[HSE06 hybrid DFT] monoclinic InB5P3As3 (space group Cm), point defect Te_{As} (next to 3 B and 1 In), substituted fraction x = 1/9: electronic DOS in a window of about ±0.4 eV centered on the Fermi energy = 0.138 states/eV per atom
[r2SCAN meta-GGA] hexagonal Au3Ag2In (space group P-6m2), neutral point defect Va_{In}, supercell size: 24 atoms (remark: doubtful): electronic DOS in a window of about ±0.4 eV centered on the Fermi energy = 0.319 states/eV per atom
[r2SCAN meta-GGA] rhombohedral ZrMoN2 (space group R-3): electronic DOS in a window of about ±0.4 eV centered on the Fermi energy = 0.290 states/eV per atom
[HISS] monoclinic Pt5Cu7 (space group C2/m), neutral point defect O_{i}, supercell size: 36 atoms: electronic DOS in a window of about ±0.4 eV centered on the Fermi energy = 0.316 states/eV per atom
[optB88-vdW] tetragonal Ta3Mo5 (space group I4mm), vanadium at the Ta position (next to 8 Mo and 6 Ta), substituted fraction x = 1/12: electronic DOS in a window of about ±0.4 eV centered on the Fermi energy = 0.552 states/eV per atom
[HSE06 hybrid DFT] rhombohedral Ca2Rh3P (space group R-3m), neutral point defect Va_{P}, supercell size: 24 atoms: electronic DOS in a window of about ±0.4 eV centered on the Fermi energy = 0.342 states/eV per atom
[WC] cubic Sc2ZnGa (space group Fm-3m): electronic DOS in a window of about ±0.4 eV centered on the Fermi energy = 0.657 states/eV per atom
[rVV10] monoclinic MoReS3Te (space group Pm), point defect Sb_{Mo} (3-fold site), substituted fraction x = 1/4: electronic DOS in a window of about ±0.4 eV centered on the Fermi energy = 0.394 states/eV per atom
[HSE06 hybrid DFT] rhombohedral Sc3Pt4In (space group R-3m): electronic DOS in a window of about ±0.4 eV centered on the Fermi energy = 0.409 states/eV per atom
[DFT-LDA] hexagonal Ta2MoN3 (space group P-6m2), point defect As_{N} (next to 6 Ta), substituted fraction x = 1/12: electronic DOS in a window of about ±0.4 eV centered on the Fermi energy = 0.325 states/eV per atom
[optB88-vdW] Nb3S4 (space group P63/m): electronic DOS in a window of about ±0.4 eV centered on the Fermi energy = 0.449 states/eV per atom
[DFT-LDA] trigonal TaSnS3Se (space group P3m1): electronic DOS in a window of about ±0.4 eV centered on the Fermi energy = 0.302 states/eV per atom
[DFT (PBEsol)] tetragonal FeCo2PtNi4 (space group P4mm), neutral point defect Va_{Ni} (next to 4 Co, 4 Ni and 4 Pt), supercell size: 32 atoms: electronic DOS in a window of about ±0.4 eV centered on the Fermi energy = 1.105 states/eV per atom, electron spin polarization in an energy window around EF = -48.89 %, total magnetization of the cell = 35.74 μB, max. atomic spin moment ms = 2.744 μB
[DFT (PBEsol)] NbMoSi (space group P31m): electronic DOS in a window of about ±0.4 eV centered on the Fermi energy = 0.420 states/eV per atom
[HSE06 hybrid DFT] Pt2In3 (space group P-3m1): electronic DOS in a window of about ±0.4 eV centered on the Fermi energy = 0.194 states/eV per atom
[r2SCAN meta-GGA] Ti35Sn (space group P6/mmm): electronic DOS in a window of about ±0.4 eV centered on the Fermi energy = 1.021 states/eV per atom
[BLYP] InGa4P2Sb3 (space group R3m): electronic DOS in a window of about ±0.4 eV centered on the Fermi energy = 0.046 states/eV per atom
[r2SCAN meta-GGA] tetragonal Ni5GeSi (space group P4/mmm), point defect Ga_{Ge}, substituted fraction x = 1/4: electronic DOS in a window of about ±0.4 eV centered on the Fermi energy = 0.614 states/eV per atom
[r2SCAN meta-GGA] L12 scandium trialuminide (space group Pm-3m), neutral point defect Va_{Sc}, supercell size: 32 atoms: electronic DOS in a window of about ±0.4 eV centered on the Fermi energy = 0.322 states/eV per atom
[HSE06 hybrid DFT] β-technetium(III) chloride, neutral point defect Cl_{Tc}, supercell size: 32 atoms (remark: doubtful: a missing or small moment may come from starting with too little spin, or none): electronic DOS in a window of about ±0.4 eV centered on the Fermi energy = 0.346 states/eV per atom
[DFT (PBEsol)] hexagonal MgCo6P4 (space group P-6m2), point defect Cl_{P} (9-fold site), substituted fraction x = 1/12: electronic DOS in a window of about ±0.4 eV centered on the Fermi energy = 0.625 states/eV per atom
[SG4] rhombohedral Pt8TeSe7 (space group R3m): electronic DOS in a window of about ±0.4 eV centered on the Fermi energy = 0.493 states/eV per atom
[r2SCAN+D3(BJ)-ATM] monoclinic Au4In2Sb (space group P21/m): electronic DOS in a window of about ±0.4 eV centered on the Fermi energy = 0.387 states/eV per atom
[DFT (PBEsol)] tetragonal NbRu3Co2Al4 (space group P4mm), neutral point defect Va_{Al} (site 3 of 4), supercell size: 40 atoms: electronic DOS in a window of about ±0.4 eV centered on the Fermi energy = 0.790 states/eV per atom, electron spin polarization in an energy window around EF = -0.67 %, total magnetization of the cell = 0.149 μB, max. atomic spin moment ms = 0.029 μB
[r2SCAN+rVV10] tetragonal HfNi6Sb (space group P4/mmm), neutral point defect Va_{Ni} (next to 8 Ni and 4 Sb), supercell size: 32 atoms: electronic DOS in a window of about ±0.4 eV centered on the Fermi energy = 0.545 states/eV per atom
[r2SCAN meta-GGA] tetragonal AuAg2S2 (space group I4/mmm), point defect N_{S}, substituted fraction x = 1/10: electronic DOS in a window of about ±0.4 eV centered on the Fermi energy = 0.253 states/eV per atom
[rVV10] trigonal Nb2MoSe2Te4 (space group P3m1), point defect Sb_{Te} (site 3 of 4), substituted fraction x = 1/16 (remark: doubtful: the cells may differ in a second way, such as a distortion that only some of them made, so their differences needn't come from the stated change): electronic DOS in a window of about ±0.4 eV centered on the Fermi energy = 0.658 states/eV per atom
[HSE06 hybrid DFT] rhombohedral Sc2PBi (space group R-3m): electronic DOS in a window of about ±0.4 eV centered on the Fermi energy = 0.232 states/eV per atom
[r2SCAN meta-GGA] Y3PbC (space group Pm-3m): electronic DOS in a window of about ±0.4 eV centered on the Fermi energy = 0.436 states/eV per atom, Voigt–Reuss–Hill shear modulus = 64.12 GPa, Young's modulus E in the Hill approximation = 153.1 GPa, C11 = 179.8 GPa, C12 = 35.09 GPa, C44 = 59.15 GPa
[r2SCAN+rVV10] Ta2W2SSe7 (space group Pm): electronic DOS in a window of about ±0.4 eV centered on the Fermi energy = 0.441 states/eV per atom
[DFT-LDA] Mn3Co5Ni2 (space group P4/mmm) (remark: not the ground state): electronic DOS in a window of about ±0.4 eV centered on the Fermi energy = 1.571 states/eV per atom, electron spin polarization in an energy window around EF = -7.40 %, max. atomic spin moment ms = 1.568 μB
[r2SCAN meta-GGA] hexagonal Hf3C2Si (space group P63/mmc), point defect Nb_{Hf} (3-fold site), substituted fraction x = 1/18: electronic DOS in a window of about ±0.4 eV centered on the Fermi energy = 0.270 states/eV per atom